| Compound | System | Functional | Remark | Result |
|---|---|---|---|---|
| O at the Σ5 symmetric tilt grain boundary with [001] tilt axis and (210) GB plane in bcc Mo | Γ = 1/0.89 atoms/nm² | GGA-PBEsol | the same calculation in r2SCAN missed its lab check | segregation energy from an interstitial site in bulk Mo (negative if bound) (most stable site) -2.55 eV |
| amorphous SiO2 with a methylated surface, used as a model of SiOCH, having 2.8 Si-CH3 and 1.4 OH per square nanometer | reaction Ru(tmm)(CO)3 → Ru(tmm)(CO)2* + CO (Ru(tmm)(CO)3 = tricarbonyl(trimethylenemethane)ruthenium) at a full inhibitor layer of octylphosphonic acid (bound by OctPO3H2 + OH* → PC8H18O3* + H2O; 0.7 per nm²), A = 1.45 nm² per cell | r2SCAN+rVV10 | not checked against measurements; one patch of a glass that a learned potential made; the slab may have a lower form | reaction energy (from the separated reactants to the separated products) 1.28 eV |
| CH2CO* + O* → CHCO* + OH* on Ru(10-15) | - | RPBE//rev-vdW-DF2 | not checked against measurements | reaction energy (each species adsorbed separately) -0.02 eV |
| initially bare amorphous HfO2 surface at an adsorbed HBr coverage of 2.5 nm⁻² | surface area of 1.20 nm² per cell | r2SCAN+rVV10 | a rebuilt layer, which a real surface needn't reach; one patch of a glass that a learned potential made | mean Bader charge (added H bonded to 1 O) 0.61 e; mean H-O bond length (added H bonded to 1 O) 0.969 Å |
| AbA-BcB-AbA-BcB-AbA-BcB-stacked 6-layer MoS2 | stacking listed bottom to top, anions in uppercase | r2SCAN+rVV10 | not checked against measurements | share of the valence band maximum on layer 6 from the bottom 3 %; conduction band minimum relative to the vacuum above (at K) -4.443 eV; share of the conduction band minimum on layer 1 from the bottom 0.00 %; share of the conduction band minimum on layer 2 from the bottom 0.00 %; share of the conduction band minimum on layer 3 from the bottom 50 %; share of the conduction band minimum on layer 4 from the bottom 0.00 % |
| RuCl2* → RuCl* + Cl* on Ru/Si-terminated RuSi(110) with the CsCl structure | - | rev-vdW-DF2 | this method puts whole depositions too far uphill | reaction energy (each species adsorbed separately) 0.56 eV |
| free-standing TiO2(100) thin film (rutile, P42/mnm, 6 cation layers) | 2×2 supercell, 1 H2O adsorbed on each surface per 54 Å² cell | r2SCAN+rVV10 | not checked against measurements; sensitive to the arrangement of H; the k-mesh can miss a band edge | electron affinity (from the bulk band edge, mean of both faces) 5.19 eV |
| amorphous In-Ga oxide (In:Ga = 2:1) | In atom (neighbours O at 2.10, 2.14, 2.17, 2.19, 2.22 and 2.46 Å; nearest metal In at 3.15 Å; 2.83 Å from the defect) at interstitial H (charge +1; as a hydroxyl; nearest metals Ga at 2.5 Å, Ga at 2.6 Å, In at 2.7 Å, In at 2.8 Å and In at 2.9 Å) | LAK on r2SCAN geometries | such values missed their lab check, which had only other elements; a learned potential made the glass; the sign means little, as η is near 1 | quadrupole coupling C_Q of ¹¹⁵In 199 MHz; field-gradient asymmetry η 0.96 |
| single Al atom on free-standing monolayer 1H-MoSe2 with a V_MoSe3 vacancy complex (one Mo and three neighbouring Se, cut from the upper face) | at the saddle point for penetration through the sheet | r2SCAN+rVV10 | - | deformation energy of the sheet 1.00 eV |
| O vacancy in the vicinity of the a-InGaZnO4/a-SiO2 interface | 1.2 Å deep in a-InGaZnO4, measured from interface 2 | r²SCAN | one site in one model; one charge is only metastable; the glass itself may hold the carrier; includes a wider rearrangement of the stack; a lower structure may be missing; the same calculation in HSE06 missed its lab check | transition level above valence band of amorphous InGaZnO4 (+2/+1) 1.67 eV |
| amorphous ternary oxide containing indium and gallium in a mole ratio of 3 to 1 | O atom (bonded to 4 In; 3.47 Å from the defect) at an O vacancy (charge 0; the missing O was bonded to 2 In and 2 Ga; nearest metals Ga at 1.8 Å, In at 1.9 Å, Ga at 2.2 Å, In at 2.7 Å and Ga at 3.3 Å) | r²SCAN | such values missed their lab check; a learned potential made the glass; it may ionize in a larger cell; the sign means little, as η is near 1 | quadrupole coupling C_Q of ¹⁷O 1.25 MHz; field-gradient asymmetry η 0.92 |
| polar Pca2₁ phase of Hf0.5Zr0.5O2 with 12.5 cat.% Fe and compensating vacancies on 3.12% of O sites | fully relaxed, single Hf14Zr14Fe4O62 SQS | GGA-PBEsol | not checked against measurements | lattice constant a 5.239 Å; lattice constant b 5.016 Å; lattice constant c 5.057 Å |
| amorphous ternary oxide containing gallium and zinc in a mole ratio of 1 to 5 | Zn atom (bonded to 4 O; 3.32 Å from the defect) at an O vacancy holding one H (charge -1; as H on metal; the missing O was bonded to 1 Ga and 3 Zn; nearest metals Zn at 1.4 Å, Zn at 1.9 Å, Zn at 2.0 Å, Ga at 2.3 Å and Zn at 3.3 Å) | r²SCAN | not checked against measurements; a learned potential made the glass; it may ionize in a larger cell; metals trap two of the electrons, and in HSE06 such forms are almost never as stable as charge +1; without the cell's charged background, about 0.2 eV higher per unit of positive charge; with the core hole its sign may differ | initial-state Zn 1s binding-energy shift (relative to its element's mean in the defect-free film) -0.11 eV; initial-state Zn 1s binding-energy shift (relative to the same atom without the defect) -0.11 eV |
| H-terminated Si(100)-(2×1) (one H per dimer atom) | recoil ejection of H from the surface, primary knock-on atom H in the topmost position, 1 H–Si bond to the slab, directed along the normal toward vacuum, 1.18 nm² cell, 0 K | r²SCAN | Bader's method divides the host's own bonds unreliably | mean Bader charge of the Si bonded to it (before the kick) 0.60 e |
| Ga dangling bond (backed by two As and one O) with Mg in place of the Ga near the interface of Al2O3 on Ga-terminated GaAs(001) | GaAs side, 0.7 Å from interface 1, i.e. the upper (001) face of GaAs with cation termination meeting Al2O3 | HSE | one site in one model; the defect moves or rebonds away from this site; a hybrid's energy for a metal is a doubtful reference; not checked against measurements | passivation reaction energy (negative if exothermic) exchanging atoms with hcp Mg and α-Ga (Fermi level at mid-gap of GaAs) -1.76 eV |
| (110) MgF2 | reaction Mg(hfac)2* → Mg vacancy + Mg(hfac)2(g) at a top Mg atom (originally bonded to 5 F), surface area of 1.58 nm² per cell | RPBE//r2SCAN+rVV10 | not checked against measurements; a state may be metastable | desorption energy of the etch product 0.32 eV |